{"formula": "Sn2Pb2MgSe5", "sg": "Imm2", "case": "(100) surface plane, t_film = 8.3 Å", "xc": "TASK", "electron affinity (EA) [eV]": 2.59}